We ran HSE06 on PdTeICl (P-1) and found that its calculated minimum direct band gap is 1.03 eV.

When orthorhombic Na₃K₂SiP₃ (Pnma, #62) is calculated with r²SCAN, the calculated minimum direct band gap is 1.12 eV.

We ran HSE06 on tetragonal GaMg₂CuS₄ (I4̄2m, #121) and found that its calculated minimum direct band gap is 2.96 eV.

When orthorhombic Sr₂Ge (Pnma, #62) is calculated with HSE06, the calculated minimum direct band gap is 0.79 eV.

We ran HSE06+D3 on tetragonal ZnCd₃Te₄ (I4̄2m, #121) and found that its calculated minimum direct band gap is 1.83 eV, its calculated band gap including spin-orbit coupling is 1.52 eV, its D_calc is 5.95 g/cm3 and its energy relative to competing phases is 2 meV per atom.

We ran HSE06 on SrSn2O3 (Pcca) and found that its calculated minimum direct band gap is 3.00 eV.

When tetragonal BiGa₂P (I4̄2d, #122) is calculated with r²SCANh, the calculated minimum direct band gap is 0.63 eV, the D_calc is 6.28 g/cm3 and the energy relative to competing phases is 61 meV per atom.

We ran HSE06 on scheelite-type TcAgO₄ (I4₁/a, #88) and found that its calculated minimum direct band gap is 2.92 eV.

When Cu7V6O19 (P-1) is calculated with r²SCAN+U, the calculated minimum direct band gap is 1.04 eV.

We ran HSE06 on LiSrLaF6 (P3) and found that its calculated minimum direct band gap is 9.67 eV, its D_calc is 4.78 g/cm3 and its energy relative to competing phases is 48 meV per atom.

We ran HSE06 on orthorhombic BiErO₃ (Pnma, #62) (remark: 4f levels left out) and found that its calculated minimum direct band gap is 3.96 eV.

We ran r²SCAN on Ti3Sn7O20 (Cmmm) and found that its calculated minimum direct band gap is 2.38 eV.

We ran HSE06 on AgMg2AlTe4 (I-42m) and found that its calculated minimum direct band gap is 2.64 eV, its calculated band gap including spin-orbit coupling is 2.41 eV, its D_calc is 4.46 g/cm3 and its energy relative to competing phases is 3 meV per atom.

When monoclinic Zn₂AgF₅ (C2/m, #12) is calculated with HSE06, the calculated minimum direct band gap is 3.36 eV.

We ran HSE06 on orthorhombic La₂CN₃Cl (Cmmm, #65) and found that its calculated minimum direct band gap is 3.42 eV.

We ran HSE06+D3 on tetragonal SnCdAg₂Te₄ (I4̄2m, #121) and found that its calculated minimum direct band gap is 0.70 eV, its calculated band gap including spin-orbit coupling is 0.46 eV, its D_calc is 6.18 g/cm3 and its energy relative to competing phases is 51 meV per atom.